Simulation summary

## In-Ga-Zn oxide (amorphous, 1:1:2 metal atomic ratio), Ga atom (bonded to 4 O at 1.82 to 1.87 Å), pristine, quenched model 5
r2SCAN with semicore states results
remark: such values missed their lab check; a learned potential made the glass; the sign means little, as η is near 1
⁷¹Ga quadrupole coupling constant (C_Q): -8.3 MHz

## amorphous InGaZnO4 of low density (5.53 g/cm³), Ga atom (bonded to 4 O at 1.82 to 1.87 Å) (the lower in coupling of 2 such), defect-free, quenched sample 8
r2SCAN results
remark: such values missed their lab check; a learned potential made the glass
⁷¹Ga quadrupole coupling constant (C_Q): -10.3 MHz
EFG tensor asymmetry: 0.88

## amorphous gallium zinc oxide with an atomic Ga:Zn ratio of 5:1, Ga atom (bonded to 4 O; 2.79 Å from the defect) at interstitial H (charge +1; as a hydroxyl; nearest metals Ga at 2.3 Å, Ga at 2.4 Å, Zn at 2.4 Å, Ga at 2.7 Å and Ga at 2.8 Å)
r2SCAN results
remark: such values missed their lab check; a learned potential made the glass; the sign means little, as η is near 1
⁷¹Ga quadrupole coupling constant (C_Q): -19.6 MHz
EFG tensor asymmetry: 0.99

## In-Ga-Zn oxide (amorphous, 1:2:1 metal atomic ratio), Ga atom (neighbours O at 1.86, 1.90 and 1.98 Å; H at 1.55 Å; nearest metal Zn at 2.86 Å; 1.55 Å from the defect) at an O vacancy holding one H (charge -1; as H on metal; the missing O was bonded to 3 Ga; nearest metals In at 1.6 Å, Zn at 1.7 Å, In at 2.6 Å, Ga at 2.7 Å and Zn at 3.9 Å)
LAK on r2SCAN geometries results
remark: such values missed their lab check; a learned potential made the glass; metals trap two of the electrons, and in HSE06 such forms are almost never as stable as charge +1
⁷¹Ga quadrupole coupling constant (C_Q): -34.2 MHz
EFG tensor asymmetry: 0.29

## amorphous In-Ga-Zn oxide (In:Ga:Zn = 3:1:2), Ga atom (bonded to 4 O; to 5 O without the defect; 2.28 Å from the defect) at an O vacancy holding two H (charge 0; as two H on metals; the missing O was bonded to 2 In, 1 Ga and 1 Zn; nearest metals In at 2.1 Å, In at 2.1 Å, Ga at 2.3 Å, Zn at 2.8 Å and Ga at 3.3 Å)
LAK on r2SCAN geometries results
remark: such values missed their lab check; a learned potential made the glass; includes a lasting rearrangement of the glass
⁷¹Ga quadrupole coupling constant (C_Q): 15.0 MHz

## In-Ga-Zn oxide (amorphous, 1:1:4 metal atomic ratio), Ga atom (bonded to 4 O at 1.79 to 1.91 Å), pristine, quenched model 4
LAK on r2SCAN geometries results
remark: such values missed their lab check; a learned potential made the glass
⁷¹Ga quadrupole coupling constant (C_Q): 18.8 MHz

## amorphous form of Ga2O3, Ga atom (bonded to 5 O; 3.34 Å from the defect) at an O vacancy holding one H (charge +1; as H on metal; the missing O was bonded to 3 Ga; nearest metals Ga at 1.7 Å, Ga at 1.9 Å, Ga at 2.1 Å, Ga at 3.3 Å and Ga at 3.4 Å)
HSE06 on r2SCAN geometries results
remark: such values missed their lab check; a learned potential made the glass
⁷¹Ga quadrupole coupling constant (C_Q): 13.6 MHz

## amorphous In-Ga oxide (In:Ga = 3:1), Ga atom (bonded to 5 O at 1.86 to 1.99 Å), defect-free, quenched sample 4
r2SCAN results
remark: such values missed their lab check; a learned potential made the glass
⁷¹Ga quadrupole coupling constant (C_Q): 16.1 MHz
EFG tensor asymmetry: 0.47

## In-Ga-Zn oxide (amorphous, 5:1:6 metal atomic ratio), Ga atom (bonded to 4 O; 3.01 Å from the defect) at interstitial H (charge -1; as H on metal; nearest metals Zn at 1.7 Å, Zn at 1.8 Å, In at 2.6 Å, In at 2.9 Å and Ga at 3.0 Å)
HSE06 on r2SCAN geometries results
remark: such values missed their lab check; a learned potential made the glass; usually not the lowest form at this charge; the sign means little, as η is near 1
⁷¹Ga quadrupole coupling constant (C_Q): -20.0 MHz

## In-Ga-Zn oxide (amorphous, 1:3:2 metal atomic ratio), Ga atom (neighbours O at 1.89, 1.98, 2.06 and 2.18 Å; H at 1.65 Å; nearest metal Zn at 2.81 Å; 1.65 Å from the defect) at interstitial H (charge -1; as H on metal; nearest metals Ga at 1.6 Å, Zn at 2.0 Å, Ga at 2.6 Å, Ga at 2.9 Å and Ga at 3.0 Å)
HSE06 on r2SCAN geometries results
remark: such values missed their lab check; a learned potential made the glass; usually not the lowest form at this charge
⁷¹Ga quadrupole coupling constant (C_Q): 25.8 MHz
EFG tensor asymmetry: 0.49

## In-Ga-Zn oxide (amorphous, 2:1:1 metal atomic ratio), Ga atom (bonded to 5 O at 1.90 to 2.02 Å), pristine, quenched model 4
r2SCAN results
remark: such values missed their lab check; a learned potential made the glass
⁷¹Ga quadrupole coupling constant (C_Q): 11.5 MHz
EFG tensor asymmetry: 0.32

## In-Ga-Zn oxide (amorphous, 2:3:1 metal atomic ratio), Ga atom (neighbours O at 1.84, 1.86, 1.87, 1.88 and 2.14 Å; nearest metal Zn at 3.05 Å; 2.36 Å from the defect) at interstitial H (charge +1; as a hydroxyl; nearest metals Ga at 2.4 Å, In at 2.4 Å, Zn at 2.5 Å, Ga at 2.6 Å and Ga at 2.9 Å)
LAK on r2SCAN geometries results
remark: such values missed their lab check; a learned potential made the glass
⁷¹Ga quadrupole coupling constant (C_Q): -8.3 MHz
EFG tensor asymmetry: 0.57

## amorphous In-Ga-Zn oxide (In:Ga:Zn = 1:4:1), Ga atom (with a share of the trapped electrons; neighbours O at 1.92, 1.94 and 1.96 Å; nearest metal In at 2.74 Å; 1.7 Å from the defect) at an O vacancy holding one H (charge -1; as H on metal; the missing O was bonded to 1 In and 2 Ga; nearest metals Ga at 1.7 Å, In at 1.8 Å, Ga at 2.3 Å, Ga at 3.2 Å and Ga at 3.3 Å)
r2SCAN results
remark: such values missed their lab check; a learned potential made the glass; metals trap two of the electrons, and in HSE06 such forms are almost never as stable as charge +1
⁷¹Ga quadrupole coupling constant (C_Q): 23.9 MHz
EFG tensor asymmetry: 0.56

## amorphous indium gallium oxide with an atomic In:Ga ratio of 1:1, Ga atom (bonded to 4 O; 3.72 Å from the defect) at an O vacancy (charge +2; the missing O was bonded to 2 In and 1 Ga; nearest metals In at 2.2 Å, In at 2.4 Å, Ga at 2.8 Å, Ga at 3.1 Å and Ga at 3.4 Å)
LAK on r2SCAN geometries results
remark: such values missed their lab check; a learned potential made the glass; includes a lasting rearrangement of the glass
⁷¹Ga quadrupole coupling constant (C_Q): 18.9 MHz

## amorphous indium gallium oxide with an atomic In:Ga ratio of 1:2, Ga atom (neighbours O at 1.84, 1.93, 1.94, 1.97 and 1.99 Å; nearest metal Ga at 3.02 Å; 2.48 Å from the defect) at interstitial H (charge +1; as a hydroxyl; nearest metals Ga at 2.5 Å, Ga at 2.5 Å, Ga at 2.7 Å, Ga at 3.3 Å and Ga at 3.5 Å)
LAK on r2SCAN geometries results
remark: such values missed their lab check; a learned potential made the glass; the sign means little, as η is near 1
⁷¹Ga quadrupole coupling constant (C_Q): -11.4 MHz
EFG tensor asymmetry: 0.94

## amorphous Ga-Zn oxide (Ga:Zn = 2:1), Ga atom (bonded to 4 O at 1.82 to 1.86 Å), defect-free, quenched sample 2
LAK on r2SCAN geometries results
remark: such values missed their lab check; a learned potential made the glass
⁷¹Ga quadrupole coupling constant (C_Q): 7.4 MHz